Calculated properties

Re₄S₂Se₅Te (No. 156)
functional: DFT (PBEsol)
net spin moment: 0.04 μB/atom

Fe₂Pt₃Pd₇ (No. 12), strained +5.4% in shear between [010] and [100]
functional: r2SCAN meta-GGA
net spin moment: 0.81 μB/atom

FeCo₅ (No. 65)
functional: DFT (PBEsol)
net spin moment: 1.75 μB/atom

TiCo₂Sn (No. 123), +1% biaxial strain parallel to (001), zero out-of-plane strain
functional: HSE06 hybrid DFT
remark: doubtful
net spin moment: 0.51 μB/atom
lab value: unstrained TiCo2Sn (L2_1 Heusler, Fm-3m): saturation moment per atom 0.5 μB

VMnPt4Al2 (P4mm), +0.75% shear strain between [100] and [001]
functional: DFT (PBEsol)
net spin moment: 0.00 μB/atom

FePd₄Ni₄ (No. 12), (100) biaxial strain, ε = +2%
functional: DFT (PBEsol)
net spin moment: 0.79 μB/atom

MnRuP (No. 189)
functional: optB88-vdW
remark: not the ground state
net spin moment: 1.27 μB/atom

Gd₂Ni₈PbGe (No. 71)
functional: r2SCAN meta-GGA
net spin moment: 1.19 μB/atom

CsNiRhCl₆ (No. 162), strained +3% in shear between [112̄0] and [11̄00]
functional: HSE06 hybrid DFT
net spin moment: 0.22 μB/atom

NbCo5PtAl (Amm2)
functional: DFT (PBEsol)
net spin moment: 0.53 μB/atom

RaMnTeO₆ (No. 149), P = 2 GPa
functional: AK13
net spin moment: 0.33 μB/atom

corundum-type V₂O₃, +2% axial strain in the [112̄0] direction
functional: HSE06 hybrid DFT
net spin moment: 0.80 μB/atom